1. orthorhombic Li<sub>2</sub>CuO<sub>2</sub> (#71): DFT-r2SCAN vibrational free energy (50 K) 73 meV/atom, vibrational free energy (100 K) 72 meV/atom, vibrational free energy (200 K) 66 meV/atom, vibrational free energy (298 K) 54 meV/atom, vibrational free energy (600 K) -20 meV/atom, vibrational free energy (1000 K) -172 meV/atom